First-principles data

ZnTe (F-43m), Al on Zn's site
functional: hybrid DFT (HSE06)
nearest-neighbor Al-Te distance (charge state +1): 2.63 angstrom
displacement of Al from the lattice site in charge state +1: 0.00 angstrom
nearest-neighbor Al-Te distance (charge state -1): 2.79 angstrom
displacement of Al from the lattice site in charge state -1: 1.98 angstrom